Computed values

crystal & case & method & remark & ⁶⁹Ga isotropic hyperfine coupling [MHz] & Ga-69 dipolar hyperfine constant A$_{dip}$ (A∥ = A$_{iso}$ + 2A_dip) [MHz] \\
\hline
hexagonal GaN & Ge$_{\mathrm{Ga}}$-Mn$_{\mathrm{Ga}}$ complex, charge +1, spin 2, about C1 symmetry, nucleus: Ga with 4 N at 1.94 to 1.95 Å, 3.16 Å from the atom with the most spin & HSE06 & the isotropic part lacks core polarization & 15.0 & 1.03 \\